{"formula": "ordered Sn0.125Ge0.875Te", "sg": "R3m, No. 160", "case": "Sn-site Gd (GdSn), growth conditions most conducive to defect formation", "xc": "r2SCAN+rVV10 with HSE06 band edges", "remark": "further charges may be stable", "ΔH_f (E_F = E_VBM + E_g/2) [eV]": 1.10}
{"formula": "PtO", "sg": "P4_2/mmc, No. 131", "xc": "HSE06 with spin–orbit coupling", "600 K intrinsic carrier concentration [cm⁻³]": 9.2e+15, "900 K intrinsic carrier concentration [cm⁻³]": 4.5e+17}
{"formula": "Nb(110) on NaTaO3(010) (orthorhombic perovskite structure)", "xc": "r2SCAN+rVV10", "remark": "this method failed a lab check: a work of adhesion's change between two substrates", "separation work [J/m²]": 1.07, "work of adhesion (capped at twice the metal surface energy) [J/m²]": 1.07, "equilibrium contact angle [°]": 125}
{"formula": "Y2HfO5", "sg": "Cmcm, No. 63", "case": "p-type transport", "xc": "r2SCAN with spin–orbit coupling", "(PF/τ)_max (600 K) [×10¹⁰ W/(m K² s)]": 26, "(PF/τ)_max (900 K) [×10¹⁰ W/(m K² s)]": 32}
{"formula": "Mg4Pd3Au2", "sg": "C2/m, No. 12", "case": "197Au nuclear gamma resonance (NGR) spectrum", "xc": "r2SCAN", "nuclear quadrupole splitting of Au [mm/s]": 1.50, "EFG tensor eigenvalue V_zz for Au [×10²¹ V/m²]": 13.5, "asymmetry parameter of the electric field gradient at Au": 0.53}
{"formula": "BaAuIn2Sn", "sg": "Imm2, No. 44", "xc": "r2SCAN", "Au NQCC (absolute value) [MHz]": 56.0, "highest pure quadrupole resonance frequency of gold [MHz]": 31.9}
{"formula": "Mg4MnSe5", "sg": "I-4", "xc": "r2SCAN+rVV10", "root-mean-square displacement of Mg along one axis at 0 K [angstrom]": 0.061, "root-mean-square displacement of Mn along one axis at 0 K [angstrom]": 0.052, "root-mean-square displacement of Se along one axis at 0 K [angstrom]": 0.047}
{"formula": "CaIrAuGa2", "sg": "P4/nmm, No. 129", "xc": "r2SCAN", "EFG tensor eigenvalue V_zz for Ir [×10²¹ V/m²]": -5.65, "asymmetry parameter of the electric field gradient at Ir": 0.00}
{"formula": "Cd5OS4", "sg": "I-4m2, No. 119", "xc": "r2SCAN with spin–orbit coupling", "remark": "The undoped crystal's own electrons and holes change the coefficient by 10 μV/K or more up to 10¹⁸ per cm³ at 900 K, and the second set's often at heavier doping and lower temperature too. Those values hang on the gap, and on giving electrons and holes the same relaxation time. r2SCAN usually makes a gap too narrow. HSE06 gives these bands a gap of 1.73 eV", "intrinsic a-axis thermopower at 600 K [uV/K]": -732, "intrinsic Seebeck coefficient along the c axis at 600 K [uV/K]": -891}
{"formula": "Mn6CoIr", "sg": "Cmmm", "xc": "r2SCAN", "bulk modulus B [GPa]": 83.6}
{"formula": "La4AuAsSe2", "sg": "P2/m, No. 10", "xc": "r2SCAN+rVV10", "EFG tensor eigenvalue V_zz for Au [×10²¹ V/m²]": -11.9, "asymmetry parameter of the electric field gradient at Au": 0.94, "Au NQCC (absolute value) [MHz]": 157, "highest pure quadrupole resonance frequency of gold [MHz]": 89.7}
{"formula": "La3FeWO6S3", "sg": "P63/m", "xc": "r2SCAN with spin–orbit coupling", "orbital moment μ_L of Fe for spins parallel to the c axis [Bohr magnetons]": 0.033, "Fe orbital magnetic moment (spin quantization axis along a) [Bohr magnetons]": 0.036}
{"formula": "V14MoAl", "sg": "P4/mmm", "xc": "r2SCAN", "Pugh's ratio B/G": 3.57}
{"formula": "pyrochlore Y2Ge2O7", "case": "native Y interstitial (Y_{i}), growth conditions most conducive to defect formation", "xc": "r2SCAN with HSE06 band edges", "remark": "further charges may be stable", "E_form at the VBM (q = +3) [eV]": -1.80, "E_form at the VBM (q = +2) [eV]": 1.17}
{"formula": "Ti2Pt2InSb", "sg": "I-42d, No. 122", "xc": "HSE06 with spin–orbit coupling", "600 K intrinsic carrier concentration [cm⁻³]": 3e+15, "900 K intrinsic carrier concentration [cm⁻³]": 3.1e+17}
{"formula": "TiCoIn5", "sg": "P4/mmm, No. 123", "xc": "r2SCAN with spin–orbit coupling", "magnetocrystalline anisotropy constant [MJ/m³]": 0.15, "magneto-crystalline anisotropy energy E_MCA [meV per magnetic atom]": 0.065}
{"formula": "CaAg6F12", "sg": "P-1", "xc": "HSE06", "maximum magnitude of the atomic-sphere moment μ(Ag) [Bohr magnetons]": 0.59, "maximum magnitude of the atomic-sphere moment μ(F) [Bohr magnetons]": 0.17}
{"formula": "Na2MnGeF6", "sg": "R3, No. 146", "xc": "r2SCAN with spin–orbit coupling", "orbital moment μ_L of Mn for spins parallel to the c axis [Bohr magnetons]": 0.002, "Mn orbital magnetic moment (spin quantization axis along a) [Bohr magnetons]": 0.002}
{"formula": "Sr6P3N", "sg": "R-3, No. 148", "xc": "r2SCAN with spin–orbit coupling", "remark": "The undoped crystal's own electrons and holes change the coefficient by 10 μV/K or more up to 10¹⁸ per cm³ at 900 K, and the second set's often at heavier doping and lower temperature too. Those values hang on the gap, and on giving electrons and holes the same relaxation time. r2SCAN usually makes a gap too narrow; The holes are so heavy that they may hop rather than move in bands, which the calculation assumes", "Seebeck coefficient at zero doping and 600 K with 1/τ(E) ∝ DOS(E) [uV/K]": -934}
{"formula": "Mg8Co", "sg": "I4/mmm", "xc": "r2SCAN with spin–orbit coupling", "magnetocrystalline anisotropy constant [MJ/m³]": 0.059, "magneto-crystalline anisotropy energy E_MCA [meV per magnetic atom]": 0.068}
{"formula": "LuNi4Au", "sg": "F-43m, No. 216", "xc": "r2SCAN", "width of the magnon spectrum [meV]": 497}
{"formula": "RbHgAsCl6", "sg": "P312, No. 149", "xc": "r2SCAN+rVV10", "Hg NQCC (absolute value) [MHz]": 26.6, "highest pure quadrupole resonance frequency of mercury [MHz]": 13.3}
{"formula": "ScTaMn4", "sg": "R3m, No. 160", "xc": "r2SCAN", "elastic constant C11 [GPa]": 209, "elastic constant C12 [GPa]": 5.0, "elastic constant C13 [GPa]": 22.1}
{"formula": "Zr2NbPt", "sg": "P4/mmm, No. 123", "xc": "r2SCAN", "EFG tensor eigenvalue V_zz for Pt [×10²¹ V/m²]": -29.9, "asymmetry parameter of the electric field gradient at Pt": 0.00}
{"formula": "CaIr2O6", "sg": "P-31m, No. 162", "xc": "r2SCAN", "EFG tensor eigenvalue V_zz for Ir [×10²¹ V/m²]": 6.53, "asymmetry parameter of the electric field gradient at Ir": 0.48}
{"formula": "baryte (BaSO4)", "case": "electrons in the conduction band", "xc": "HSE06 with spin–orbit coupling", "highest power factor normalised by the relaxation time at 300 K with a Seebeck coefficient of magnitude no less than 100 microvolts per K [×10¹⁰ W/(m K² s)]": 2.8}
{"formula": "Ca6Co(CN2)2N3", "sg": "P2_12_12, No. 18", "case": "evaluated at temperature T = 300 K", "xc": "r2SCAN", "median speed of heat-carrying phonons along the lowest-κ direction [km/s]": 2.1}
{"formula": "LaNb4S8", "sg": "C2/m, No. 12", "xc": "r2SCAN", "E_hull [meV per atom]": 98, "cohesive energy [eV/atom]": 5.57, "D_calc [g/cm^3]": 4.40}
{"formula": "KHC3O2", "sg": "P21/c", "case": "at 300 K", "xc": "r2SCAN", "lattice thermal conductivity along the b axis within a single 100 nm grain [W m⁻¹ K⁻¹]": 0.88}
{"formula": "Cs2FeCrS4", "sg": "Fddd, No. 70", "xc": "r2SCAN", "mean-field critical temperature [K]": 840, "paramagnetic Curie temperature θ_p [K]": -803, "width of the magnon spectrum [meV]": 204}
{"formula": "NbTcO4", "sg": "I4_1md, No. 109", "xc": "r2SCAN with spin–orbit coupling", "orbital moment μ_L of Nb for spins parallel to the c axis [Bohr magnetons]": -0.003, "orbital moment μ_L of Tc for spins parallel to the c axis [Bohr magnetons]": -0.024, "Nb orbital magnetic moment (spin quantization axis along a) [Bohr magnetons]": -0.005, "Tc orbital magnetic moment (spin quantization axis along a) [Bohr magnetons]": -0.012}
{"formula": "BaAg2SnSe4", "sg": "I222, No. 23", "xc": "r2SCAN+rVV10", "root-mean-square displacement of Ag along one axis at 298 K [angstrom]": 0.179, "root-mean-square displacement of Ba along one axis at 298 K [angstrom]": 0.124, "root-mean-square displacement of Sn along one axis at 298 K [angstrom]": 0.112, "root-mean-square displacement of Se along one axis at 298 K [angstrom]": 0.123}